Computed values

We ran LAK on r²SCAN geometries on a Ga atom (bonded to 5 O; to 4 O without the defect; 2.38 Å from the defect) at interstitial H (charge -1; as a hydroxyl; nearest metals Ga at 2.4 Å, In at 2.8 Å, In at 2.8 Å, Ga at 2.9 Å and Zn at 2.9 Å) in a-InGaZnO4 (low density, 5.53 g/cc) (remark: such values missed their lab check; a learned potential made the glass; it may ionize in a larger cell; metals trap two of the electrons, and in HSE06 such forms are almost never as stable as charge +1; includes a lasting rearrangement of the glass) and found that its ⁷¹Ga C_Q is 21.0 MHz.